DFT results

* dimerized Ge(100) (2×1) with a monolayer of H, one on each dimer atom, F atom (bonded to Ge of the surface; F-surface Ge 1.79 Å) of reacted XeF2 (split into Xe (with no bond to the surface) and 2 × F (on Ge)), surface coverage 0.78 nm⁻²: HSE06 ΔSCF on r²SCAN+rVV10 geometries (remark: its lab check passed, but had no case like this; other products may be lower) EB(F 1s) (adsorbate-free surface E_vac = 0, calibrated to one experimental line) 689.10 eV
* amorphous HfO2 with 6.7 F per nm², F atom (bonded to H, and to Hf of the surface; donating an H bond to F) of intact adsorbed HF, coverage 0.84 per nm²: r²SCAN ΔSCF on r²SCAN+rVV10 geometries (remark: its lab check passed, but had no case like this; one small patch, and a learned potential made the glass; the surface is metastable, as it has a lower form; at best metastable, as a reacted form is lower; a bond of the surface opens) EB(F 1s) (adsorbate-free surface E_vac = 0, calibrated to one experimental line) 692.91 eV
* Si2N2O on Si(001), added F atom (bonded to 1 Si at 1.57 Å; 3.0 Å into the amorphous Si2N2O from the interface) at a Si dangling bond (backed by two N and one O) with added F (charge 0; 3.2 Å into the amorphous Si2N2O from the interface) in a stack: PBEsol ΔSCF on HSE06 geometries (remark: atoms' shifts narrowly missed their lab check; one small model of the interface) F 1s peak position in binding energy (zero at the Si VBM, one-point experimental calibration) 686.31 eV
* bare monoclinic ZrO2(-111), F atom (bonded to Si, and to Zr of the surface; F-Si 1.67 Å, F-surface Zr 2.35 Å) of intact adsorbed SiF4, coverage 0.75 per nm²: PBEsol ΔSCF on r²SCAN+rVV10 geometries (remark: its lab check passed, but had no case like this; at best metastable, as a reacted form is lower) EB(F 1s) (adsorbate-free surface E_vac = 0, calibrated to one experimental line) 691.73 eV
* dimerized Si(100) (2×1) with a monolayer of F, one on each dimer atom, surface F atom (bonded to Si, and to Zr of the adsorbate; level with the adsorbate-free surface's top heavy atom; one of 2 alike) beside intact adsorbed ZrCl4, surface coverage 0.85 nm⁻²: HSE06 ΔSCF on r²SCAN+rVV10 geometries (remark: its lab check passed, but had no case like this; at best metastable, as a reacted form is lower) EB(F 1s) (adsorbate-free surface E_vac = 0, calibrated to one experimental line) 692.01 eV
* β-Si₃N₄(0001) surface with 6.0 OH and 6.0 NH groups per nm², F atom (bonded to Mo; one of 5 alike) of intact adsorbed MoF6, surface coverage 0.67 nm⁻²: PBEsol ΔSCF on r²SCAN+rVV10 geometries (remark: its lab check passed, but had no case like this; the surface is metastable, as it has a lower form; a bond of the surface opens; less sure, as electrons probably drifted into a level that the hole pulls down) EB(F 1s) (adsorbate-free surface E_vac = 0, calibrated to one experimental line) 690.04 eV
* fluorinated anatase TiO₂ (101) with 5.2 terminal F per nm² plus 5.2 bridging F per nm², surface F atom (bonded to Mo of the adsorbate; 0.4 Å above the adsorbate-free surface's top heavy atom) beside reacted MoO2Cl2 (turned into Cl2FMoO2 (with F from the slab, on F and Ti)), surface coverage 0.86 nm⁻²: r²SCAN ΔSCF on r²SCAN+rVV10 geometries (remark: its lab check passed, but had no case like this; other products may be lower) EB(F 1s) (adsorbate-free surface E_vac = 0, calibrated to one experimental line) 691.14 eV
* bare Ta(110), F atom (in C4F2; bonded to C; F-C 1.35 Å) of reacted hexafluorobutadiene (split into 4 × F (on Ta) and C4F2 (on Ta)), coverage 0.81 per nm²: r²SCAN ΔSCF on r²SCAN+rVV10 geometries (remark: its lab check passed, but had no case like this; other products may be lower) F 1s binding energy (referenced to the Fermi level, calibrated to one measured line) 685.89 eV
* clean (110)-oriented In₀.₅Ga₀.₅As surface, F atom (bonded to As of the surface) of reacted XeF2 (split into Xe (with no bond to the surface), F (on Ga) and F (on As)), surface coverage 0.69 nm⁻²: HSE06 ΔSCF on r²SCAN+rVV10 geometries (remark: its lab check passed, but had no case like this; the alloy is an ordered stand-in; other products may be lower) EB(F 1s) (adsorbate-free surface E_vac = 0, calibrated to one experimental line) 689.17 eV
* (0001)-oriented AlN with three-quarters of a monolayer of fluorine atoms, referenced to the topmost aluminum layer, surface F atom (bonded to Al; 0.1 Å below the adsorbate-free surface's top heavy atom; F-Al 1.68 Å) beside intact adsorbed SiH4, surface coverage 1.00 nm⁻²: r²SCAN ΔSCF on r²SCAN+rVV10 geometries (remark: its lab check passed, but had no case like this; the slab has an unscreened polarization field; the slab's own field lowers the top's lines by roughly 0.55 eV against the substrate's; a bond of the surface opens) EB(F 1s) (adsorbate-free surface E_vac = 0, calibrated to one experimental line) 690.74 eV
* SiO₂/Si(001), added F atom (bonded to 1 Si at 1.58 Å; 3.0 Å into the amorphous SiO2 from the interface) at a regular Si-Si bond with added 2 F (charge 0; 1.1 Å into the amorphous SiO2 from the interface) in a stack: HSE06 ΔSCF (remark: atoms' shifts narrowly missed their lab check; one small model of the interface; atoms move off their sites) F 1s peak position in binding energy (zero at the Si VBM, one-point experimental calibration) 685.87 eV
* bare (0001)-oriented slab of hexagonal La₂O₃, F atom (bonded to 3 La of the surface) of reacted SF6 (split into F4S (on La) and 2 × F (on La)), surface coverage 0.83 nm⁻²: PBEsol ΔSCF on r²SCAN+rVV10 geometries (remark: its lab check passed, but had no case like this; other products may be lower; a little less sure, as it converged slowly) EB(F 1s) (adsorbate-free surface E_vac = 0, calibrated to one experimental line) 688.20 eV
* bare TiN(100), F atom (in F4W; bonded to W, and to Ti of the surface; one of 4 alike) of the adsorbed product of the step WF5* → WF4* + F* (earlier: WF6 dissociates at its bond to F), coverage 0.86 per nm²: RPBE ΔSCF on r²SCAN+rVV10 geometries (remark: its lab check passed, but had no case like this; the product may have lower forms) F 1s binding energy (referenced to the Fermi level, calibrated to one measured line) 685.08 eV
* all-amorphous SiO₂-on-InGaZnO₄ stack, added F atom (bonded to 1 Ga at 1.91 Å and 1 In at 2.20 Å with an angle of 154°; 6.4 Å into the amorphous InGaZnO4 from the interface) at an O vacancy with added F (charge +1; 6.4 Å into the amorphous InGaZnO4 from the interface) in a stack: HSE06 ΔSCF (remark: atoms' shifts narrowly missed their lab check; one small model of the interface) F 1s core-level binding energy referenced to the a-InGaZnO₄ VBM (calibrated against one experimental line) 683.07 eV
* clean Cu(111), F atom (bonded to S; F-S 1.57 Å; one of 2 alike) of intact adsorbed SF4, surface coverage 1.14 nm⁻²: r²SCAN ΔSCF on r²SCAN+rVV10 geometries (remark: its lab check passed, but had no case like this) F 1s binding energy (referenced to the Fermi level, calibrated to one measured line) 686.51 eV
* ZnO(101̄0) (wurtzite), fluorinated, 11.9 F per square nanometre, F atom (bonded to C; one of 6 alike) of intact adsorbed hexafluoroacetylacetone (enol), surface coverage 0.75 nm⁻²: PBEsol ΔSCF on r²SCAN+rVV10 geometries (remark: its lab check passed, but had no case like this; the surface is metastable, as it has a lower form; at best metastable, as a reacted form is lower; a bond of the surface opens) EB(F 1s) (adsorbate-free surface E_vac = 0, calibrated to one experimental line) 694.38 eV
* clean Al(111), F atom (in F5W; bonded to W; F-W 1.90 Å) of the adsorbed product of the step WF6 → WF5* + F*, surface coverage 0.91 nm⁻²: RPBE ΔSCF on r²SCAN+rVV10 geometries (remark: its lab check passed, but had no case like this; the product may have lower forms) F 1s binding energy (referenced to the Fermi level, calibrated to one measured line) 683.24 eV
* adsorbate-free cubic-phase TaN(100) with structural distortion, F atom (bonded to C; one of 3 alike) of intact adsorbed CF3COOH, surface coverage 0.65 nm⁻²: PBEsol ΔSCF on r²SCAN+rVV10 geometries (remark: its lab check passed, but had no case like this; the thin slab distorts; the surface is metastable, as it has a lower form; the slab is probably too thin, so it may be 0.4 eV off) F 1s binding energy (referenced to the Fermi level, calibrated to one measured line) 687.94 eV
* clean (110)-oriented InP surface, F atom (in F5W; bonded to W; F-W 1.88 Å) of the adsorbed product of the step WF6 → WF5* + F*, surface coverage 0.68 nm⁻²: PBEsol ΔSCF on r²SCAN+rVV10 geometries (remark: its lab check passed, but had no case like this; the product may have lower forms; less sure, as electrons probably drifted into a level that the hole pulls down) EB(F 1s) (adsorbate-free surface E_vac = 0, calibrated to one experimental line) 689.21 eV